DFT results

Fe6GeZn [P4/mmm], +1.6% biaxial strain parallel to (001)
functional: SevenNet-0 (machine-learned potential)
volume per atom: 12.3 Å^3/atom

C4Si3Ti [P3m1]
functional: mBEEF
theoretical band gap: 1.32 eV

CoNiSn2 [P-3m1]
functional: r²SCAN
heat of formation: -0.03 eV/atom

Li2HgGeS2Te2 [Fmm2]
functional: WC
remark: doubtful: the gap is so narrow that the bands may be inverted
electron effective mass m*: 0.21 m_0